Computed values

Crystal  Symmetry  Case  Functional  Result  experiment
Ag2CoCu  P4mm  (110) surface plane, 5.8 Å thick layer  GGA-PBEsol  total magnetic moment per atom 0.4 μ_B/atom  -
alpha-caesium chloride  -  (110) surface plane, 17.2 Å thick layer  GGA-PBE  valence band maximum below the vacuum level 5.1 eV  CsCl (Pm-3m): ionisation energy 7.71 eV (photoelectric threshold)
hexagonal copper(II) sulphide  -  -  GGA-PBEsol  heat of formation -0.2 eV atom⁻¹  formation enthalpy -53.1 kJ/mol, or -0.275 eV/atom (298 K)
HfMg  R-3m  neutral Va_Mg, 32-site supercell  LAK  DOS within ~0.4 eV of EF 0.737 states/eV per atom  -
BN (boron nitride)  -  film with its surfaces parallel to the (110) planes, t ≈ 8 Å, outermost B atoms replaced with In  DFT-LDA  vacuum work function 4.2 eV  -
AlInO3  C2/m  -  AM05  atomic volume 12 Å³/atom  -
rock-salt scandium(III) nitride  -  (110) surface plane, 9.5 Å thick layer  DFT-LDA  E_vac − E_CBM 3.0 eV  -
BCSc  P6_3/mmc  neutral C_i, 24-site supercell  GGA-PBEsol  DOS within ~0.4 eV of EF 0.189 states/eV per atom  -